Computed values

An F atom (in C2HF3O2; bonded to C; one of 3 alike) of reacted CF3COOH (inserted into a surface Si-Si bond) on chlorine-passivated Si(100)-2×1 surface with a single Cl on every dimer atom (θ = 0.85 nm⁻²) was studied in PBEsol ΔSCF on r2SCAN+rVV10 geometries (remark: other products may be lower), where its core-level F 1s binding energy (from the vacuum level of the adsorbate-free surface, calibrated to one measured line) equals 693.07 eV. The band of the O-H stretch of hydrogen-bonded OH bonded to Si (the lower in wavenumber of 2 such; one mode per cell) at the reacting site after the step O-H* + Hf(MeCp)2Me(OMe) → O-Hf(MeCp)2(OMe)* + CH4 on Q³ α-cristobalite SiO₂(101) surface (4.9 SiOH nm⁻²) (1.6 nm² surface cell) was studied in r2SCAN+rVV10 (remark: such values missed their lab check in r2SCAN+rVV10; the product may have lower forms; rough for a hydrogen-bonded group), where its anharmonic wavenumber (Morse estimate) equals 3220 cm-1. Within HSE06 (relaxed in HSE06), interstitial H in a-InGaZnO₄ at a reduced density of 5.53 g/cm³ (structure 2, 168 atoms per cell, EF = EC, μ = ½E(H₂)) (remark: a learned potential made the glass; the activation energy is too high, to judge by measurements) is found to have a lowest formation energy plus long-range migration barrier (charge +1) of 0.44 eV. Within PBEsol, the band of the bend of OH bonded to two Hf (the lower in wavenumber of 2 such; 3 modes per cell) on hydroxylated monoclinic HfO₂(1̄11) with terminal and bridging OH densities of 2.3 and 2.3 nm⁻² respectively (1.3 nm² surface cell) (remark: such values missed their lab check in r2SCAN+rVV10) is found to have a harmonic wavenumber (intensity-weighted mean) of 1024 cm-1. HfI4 adsorbed on a full inhibitor layer of trimethoxy(propyl)silane (bound by Si(nPr)(OMe)3 → SiC6H15O3* + ½ H2; 1.9 per nm²), less one molecule per cell, on bare Ru(0001) surface (surface cell area 1.57 nm²) was studied in r2SCAN+rVV10 (remark: not checked against measurements), where its molecular adsorption energy (negative if bound) equals -5.18 eV. Within DD-PBE0 on r2SCAN geometries, interstitial Cu in a-Si:H with 10 at.% H (ground-state site in each structural model, averaged over models) (remark: not checked against measurements; a learned potential made the glass; charge or spin leaves the guest in some cells) is found to have a transition level above valence band (+1/0) of 0.85 eV and a transition level above valence band (0/-1) of 0.86 eV. The reaction O-H* + MoO2Cl2 → O-MoO2Cl* + HCl at a full inhibitor layer of (diethylamino)trimethylsilane (bound by SiMe3(NEt2) + H* → SiC3H9* + C4H11N; 2.7 per nm²) on amorphous Al2O3 with 7.2 OH per nm² (1.11 nm² cell) was studied in rev-vdW-DF2//r2SCAN+rVV10 (remark: not checked against measurements; one patch of a glass that a learned potential made; the slab has a lower form), where its transition-state energy (relative to the separated reactants) equals 0.34 eV, its activation barrier (from the adsorbed state) equals 0.72 eV, its reaction energy (from the separated reactants to the adsorbed products) equals -0.21 eV and its reaction energy (from the separated reactants to the separated products) equals -0.06 eV. Within harmonic transition-state theory on r2SCAN+rVV10//rev-vdW-DF2, cyclo[C(CH₂CH₃)CH₂CH₂CH₂CH₂CH₂]_ads → cyclo[C(CH₂CH₃)CH₂CH₂CH₂CH₂CH]_ads + H_ads at the molybdenum (321) surface (remark: the same calculation in rev-vdW-DF2 missed its lab check on barriers) is found to have a log10 of the forward rate constant in s⁻¹ (200 °C) of 11.9, a log10 of the forward rate constant in s⁻¹ (300 °C) of 12.1, a log10 of the forward rate constant in s⁻¹ (400 °C) of 12.3 and a log10 of the backward rate constant in s⁻¹ (300 °C, per site at unit coverages) of 4.2.